Calculated properties

DFT (LDA) predicts that Al1 Ga1 In2 O6 in P-6m2 (-3% biaxial strain parallel to (0001)) has a volume of 11 Å³/atom.

DFT (PBEsol) predicts that Al2 As1 Sb1 in Ima2 has a density of 3.998 g/cm³, a mean distance to the nearest neighbour of 2.522 Å, a lattice constant a of 8.378 Å, a lattice constant b of 8.387 Å and a lattice constant c of 11.85 Å.

DFT (PBE) predicts that Te3 V2 in R-3 (lattice fixed to that of Cr2Te3) has a mean distance to the nearest neighbour of 2.761 Å and a mean distance from the V site to its 6 nearest neighbours of 2.769 Å.

DFT (r2SCAN) gives C2 Si1 Ta1 in P3m1 (remark: doubtful: it includes the strain energy of another functional's geometry) an energy of formation of 0.0 eV/atom.